Crystal & Symmetry & Case & Method & Remark & Result \\
\hline
4H-SiC & - & Co interstitial, N↑ − N↓ equivalent to 2 μB at q = +1 and 1 μB at q = 0, higher-lying local minimum at q = 0 & HISS + one-dimensional multiphonon theory with HSE06 coupling & one charge is never the lowest (negative U); a lower electronic state was found; one vibration describes it poorly; other routes probably dominate; such values missed their lab check badly, and real capture can be far faster & direct multiphonon capture cross-section at 300 K (electron capture at charge +1) 8.6e-15 cm² \\
monoclinic HfO2 & P21/c & In on Hf's site next to a vacancy of O, on the O site with 3 Hf neighbours at a mean 2.08 Å, net spin 1 μB at charge 0 and 0 μB at charge -1 & r2SCAN + one-dimensional multiphonon theory with HSE06 coupling & one charge is never the lowest (negative U); one vibration describes it poorly; the host also self-traps holes; other routes probably dominate; such values missed their lab check badly, and real capture can be far faster & direct multiphonon capture cross-section at 300 K (hole capture at charge -1) 1.5e-18 cm² \\
alpha-quartz SiO$_2$ & - & K interstitial, N↑ − N↓ equivalent to 1 μB at q = 0 and 0 μB at q = -1, higher-lying local minimum at q = 0 & r2SCAN + one-dimensional multiphonon theory with HSE06 coupling & one charge is never the lowest (negative U); near or past the s-wave limit, so it only shows fast capture; depends on where the coupling is taken; such values missed their lab check badly, and real capture can be far faster & direct multiphonon capture cross-section at 300 K (electron capture at charge 0) 2.6e-13 cm² \\
ZnGaInO$_4$ & P2/m & Ag at the Ga position, cation-ordered structure, total magnetic moment 1 μB for q = -1 and 0 μB for q = -2 & HSE06 + one-dimensional multiphonon theory & from an extrapolated curve; other routes probably dominate; depends on where the coupling is taken; such values missed their lab check badly, and real capture can be far faster & direct multiphonon capture cross-section at 300 K (hole capture at charge -2) 4.1e-19 cm²; direct multiphonon capture cross-section at 150 K (hole capture at charge -2) 2.7e-20 cm²; direct multiphonon capture cross-section at 450 K (hole capture at charge -2) 4.4e-18 cm²; direct multiphonon capture coefficient at 300 K (hole capture at charge -2) 3.4e-12 cm³/s; activation energy of the capture cross-section near 300 K (hole capture at charge -2) 0.14 eV \\
wurtzite GaN & P63mc & K on Ga's site, net spin 1 μB at charge -1 and 0 μB at charge -2 & HISS + one-dimensional multiphonon theory with HSE06 coupling & such values missed their lab check badly, and real capture can be far faster & direct multiphonon capture cross-section at 300 K (electron capture at charge -1) 1.1e-22 cm² \\
wurtzite ZnO & P6$_3$mc & O vacancy, net spin moment: 1 μB for charge +1, 0 μB for charge 0 & DD-r2SCAN + one-dimensional multiphonon theory with HSE06 coupling & one charge is never the lowest (negative U); from an extrapolated curve; near or past the s-wave limit, so it only shows fast capture; such values missed their lab check badly, and real capture can be far faster & direct multiphonon capture cross-section at 300 K (electron capture at charge +1) 2.6e-12 cm² \\
c-Si & - & B interstitial, net spin moment: 0 μB for charge +1, 1 μB for charge 0 & HSE06 + one-dimensional multiphonon theory & one charge is never the lowest (negative U); the carrier changes its orbital on the way; from an extrapolated curve; other routes probably dominate; such values missed their lab check badly, and real capture can be far faster & direct multiphonon capture cross-section at 300 K (electron capture at charge +1) 8.3e-16 cm²; direct multiphonon capture cross-section at 150 K (electron capture at charge +1) 9.7e-18 cm²; direct multiphonon capture cross-section at 450 K (electron capture at charge +1) 3.1e-15 cm²; direct multiphonon capture coefficient at 300 K (electron capture at charge +1) 1.7e-08 cm³/s; activation energy of the capture cross-section near 300 K (electron capture at charge +1) 0.11 eV \\
beta-Si3N4 & P63/m & Sb on N's site, on the N site with 3 Si neighbours at a mean 1.74 Å, net spin 0 μB at charge +2 and 1 μB at charge +1, in a metastable form at charge +2 & r2SCAN + one-dimensional multiphonon theory with HSE06 coupling & it has rearranged away from the named sites; one charge is never the lowest (negative U); from an extrapolated curve; other routes probably dominate; such values missed their lab check badly, and real capture can be far faster & direct multiphonon capture cross-section at 300 K (electron capture at charge +2) 2.3e-23 cm² \\
monoclinic ZrO$_2$ & P2$_1$/c & O vacancy, O site, CN = 3 (Zr), d$_{avg}$ = 2.09 Å, M = 1 μB (q = +1), 0 μB (q = 0), metastable at q = 0 & r2SCAN + one-dimensional multiphonon theory with HSE06 coupling & other routes probably dominate; such values missed their lab check badly, and real capture can be far faster & direct multiphonon capture cross-section at 300 K (electron capture at charge +1) 1.1e-14 cm² \\
β-Ga$_2$O$_3$ & - & N interstitial, N↑ − N↓ equivalent to 2 μB at q = +1 and 1 μB at q = 0, higher-lying local minimum at q = +1 & HISS + one-dimensional multiphonon theory with HSE06 coupling & the host also self-traps holes; such values missed their lab check badly, and real capture can be far faster & direct multiphonon capture cross-section at 300 K (hole capture at charge 0) 1.7e-18 cm² \\
ordered Hf$_{0.5}$Zr$_{0.5}$O$_2$ & Pc & Pt at the Hf position, net spin moment: 1 μB for charge -5, 0 μB for charge -6 & DD-r2SCAN + one-dimensional multiphonon theory with HSE06 coupling & it has rearranged away from the named sites; one charge is never the lowest (negative U); an unsure charge correction; the repulsion is overstated; such values missed their lab check badly, and real capture can be far faster & direct multiphonon capture cross-section at 300 K (electron capture at charge -5) 1.2e-23 cm² \\
sapphire (Al$_2$O$_3$) & - & Cr at the Al position, net spin moment: 3 μB for charge 0, 4 μB for charge -1 & r2SCAN + one-dimensional multiphonon theory with HSE06 coupling & from an extrapolated curve; such values missed their lab check badly, and real capture can be far faster & direct multiphonon capture cross-section at 300 K (electron capture at charge 0) 1.1e-15 cm² \\